Computed values

intermediate of the gas-phase ligand exchange Cu(dmap)2 + SiH2I2 → Cu(dmap)I + SiH2IOCH(CH2N(CH3)2)(CH3), doublet, with both the old and the new bonds; dmap: 1-dimethylamino-2-propoxide by ωB97X-D3(BJ) -> Cu-O distance (bond that the reaction breaks) 2.04 Å, Cu-O Mayer bond order (bond that the reaction breaks) 0.75, Si-I distance (bond that the reaction breaks) 2.50 Å, Si-I Mayer bond order (bond that the reaction breaks) 0.96, Cu-I distance (bond that the reaction forms) 2.82 Å, Cu-I Mayer bond order (bond that the reaction forms) 0.35